Computed values

DFT-r2SCAN gives substitutional In in Zr (space group P6_3/mmc) a magnetic moment of In of 0 μB, a relaxation volume of -3.5 Å³ and a shortest In-Zr distance of 3.17 Å.
DFT-r2SCAN predicts that migration of the In interstitial in Ti2N (space group P4_2/mnm) has a magnetic moment of In (in the lowest state) of 0 μB, a relaxation volume (in the lowest state) of 18.6 Å³, a shortest In-Ti distance (in the lowest state) of 2.41 Å and a shortest In-N distance (in the lowest state) of 2.68 Å.